First-principles data

When a lanthanum–silicon defect pair (La_Zr–Si_Zr) in monoclinic ZrO2 (charge 0, spin 1/2, about C1 symmetry, nucleus: Zr with 7 O at 2.08 to 2.27 Å, 2.27 Å from the atom with the most spin) is calculated with HSE06 hybrid DFT (remark: a lower, rearranged state exists; the isotropic part is numerically unsure by about 3 MHz; the isotropic part lacks core polarization), the isotropic ⁹¹Zr HFCC is 10.5 MHz.
We ran PBEsol on HSE06 geometries on a fluorine–fluorine defect pair (F_O–F_O) in ordered Hf0.5Zr0.5O2 (Pc, monoclinic) (polar orthorhombic phase, Hf and Zr in alternate (001) planes, charge +1, spin 1/2, on the O site with 1 Hf and 2 Zr at a mean 2.11 Å and the O site with 2 Hf and 1 Zr at a mean 2.11 Å, about C1 symmetry, nucleus: Zr with 5 O at 2.13 to 2.22 Å and 2 F at 2.18 to 2.33 Å, with the most spin) (remark: hardly checked against measurements for such a metal; this charge is never the stable one; much of the isotropic part may be the PAW potential's error; the isotropic part is numerically unsure by about 3 MHz; the orbital term is left out, and may be large; the isotropic part lacks core polarization) and found that its isotropic ⁹¹Zr HFCC is 52.3 MHz.